Calculated properties

- AgAu5Pd2 (Pbam, no. 55): DFT-PBEsol D(E) averaged from about 0.4 eV below to about 0.4 eV above EF 0.365 states/eV per atom
- FeF2 (C2/m, no. 12), (110) face, 3.7 Å thick: WC (remark: not the ground state) maximum spin magnetic moment on a single atom 3.853 μ_B
- NiGe4 (P4/nbm, no. 125), (001) face, 10.4 Å thick: WC D(E) averaged from about 0.2 eV below to about 0.2 eV above EF 0.359 states/eV per atom
- HgKSe (C2/m, no. 12), (001) face, 7.2 Å thick: HSE06@PBE calculated energy gap 1.50 eV
- FeCuPd8Pt (Cm): DFT-r2SCAN V/N 14.5 Å3/atom
- ZrIr2Zn (Fm-3m), Ru substituting for Ir, 1 in 16: DFT-HSE06 D(E) averaged from about 0.4 eV below to about 0.4 eV above EF 0.130 states/eV per atom
- Ni2AgAl3 (P4/mmm), (110) surface, 4.1 Å film: DFT-r2SCAN avg. NN distance rNN 2.474 angstrom, slab thickness between the outermost nuclei 2.360 angstrom, min. internuclear distance 2.387 angstrom
- Laves phase Bi2Rb: DFT-PBEsol (remark: doubtful: the k-mesh, or the interpolation on it, may be too coarse) D(E) averaged from about 0.4 eV below to about 0.4 eV above EF 0.349 states/eV per atom